## clean Cu(100) surface, N atom (bonded to 2 H and C, and to Cu of the surface) of intact adsorbed aniline, surface concentration Γ = 0.99 nm⁻²
r²SCAN+rVV10 results
d(N–H): 1.01 Å
d(N–C): 1.41 Å
bond length between adsorbate N and surface Cu: 2.23 Å
vertical position with respect to the top non-H surface atom prior to adsorption: 2.2 Å

## fluorinated monoclinic HfO2(-111) with a surface F density of 18.3 × 10¹⁴ cm⁻², N atom (bonded to H and 2 C, and to Hf of the surface) of intact adsorbed HNMe2, surface concentration Γ = 0.76 nm⁻²
r²SCAN+rVV10 results
remark: the surface is metastable, as it has a lower form; a bond of the surface opens
d(N–H): 1.02 Å
distance from N to its nearest bonded C neighbour: 1.48 Å
largest bonded N–C distance: 1.49 Å
bond length between adsorbate N and surface Hf: 2.47 Å
vertical position with respect to the top non-H surface atom prior to adsorption: 0.4 Å